1. InNbS₄ (indium niobium sulfide) in P2/c: MACE-MPA-0+D3(BJ) (machine-learned potential) Debye characteristic temperature from elastic data 304.8 K
2. Ca4PBiCl2 in P2/m: SevenNet-0+D3(BJ) (machine-learned potential) Debye characteristic temperature from elastic data 241.5 K
3. Mg₂Ge₂PBiAs₂ in C2: MACE-MPA-0+D3(BJ) (machine-learned potential) Debye characteristic temperature from elastic data 190.1 K
4. Mo₃WO₈ (molybdenum tungsten oxide) in Pm3̄m: hybrid DFT (HSE06) Debye characteristic temperature from elastic data 709.8 K
5. HfZrO (hafnium zirconium oxide) in P3m1: DFT-PBEsol Debye characteristic temperature from elastic data 413.9 K
6. InAl₃Sb₂As₂ in Cm: MACE-MPA-0 (machine-learned potential) Debye characteristic temperature from elastic data 253.8 K
7. ZrAu in P4/nmm: DFT-PBEsol Debye characteristic temperature from elastic data 280.8 K
8. BaCaAg₂Sn₂ intermetallic in Imm2: hybrid DFT (HSE06) Debye characteristic temperature from elastic data 220.7 K
9. Ti₄NO in P2/m: hybrid DFT (HSE06) Debye characteristic temperature from elastic data 776.2 K
10. Pt₃Cu₂Ge (platinum copper germanide) in Cmmm: DFT (r2SCAN) Debye characteristic temperature from elastic data 277.2 K
11. AlGaSe5 in I-4: vdW-DF-C09 Debye characteristic temperature from elastic data 255.4 K
12. Sc₅InAlN₇ (scandium indium aluminum nitride) in R3m: DFT-PBEsol Debye characteristic temperature from elastic data 782.7 K
13. Cs₂TlInBr₄ (cesium thallium indium bromide) in P2/m: DFT-PBEsol Debye characteristic temperature from elastic data 112.0 K
14. CaMgAu₂ intermetallic in P4/mmm: hybrid DFT (HSE06) Debye characteristic temperature from elastic data 201.9 K
15. SrCaF2Br2 in P-1: DFT-PBEsol Debye characteristic temperature from elastic data 188.7 K
16. Ga5P4Sb in Imm2: GFN1-xTB (tight binding) Debye characteristic temperature from elastic data 334.3 K
17. Ba₂Sr₂AsSbI₂ in P2/m: DFT-PBEsol Debye characteristic temperature from elastic data 170.4 K
18. BaGa₂PbO₆ (barium gallium lead oxide) in R3̄: HISS Debye characteristic temperature from elastic data 367.7 K
19. TaFeCoSi (tantalum iron cobalt silicide) in F4̄3m: DFT-PBEsol Debye characteristic temperature from elastic data 403.6 K
20. Mg₃RhGa₂ intermetallic in Immm: DFT-PBEsol Debye characteristic temperature from elastic data 290.7 K
21. Ti3Pt3Ge2Si in I-4m2: DFT-PBEsol Debye characteristic temperature from elastic data 340.4 K
22. Sr₂Zn₂In₂GaSn₃ in C2: DFT-PBEsol Debye characteristic temperature from elastic data 187.5 K
23. TaW₂S₄ (tantalum tungsten sulfide) in C2/m: hybrid DFT (HSE06) Debye characteristic temperature from elastic data 403.4 K
24. Na₂CdI₄ (sodium cadmium iodide) in I4̄2m: DFT-PBEsol Debye characteristic temperature from elastic data 44.07 K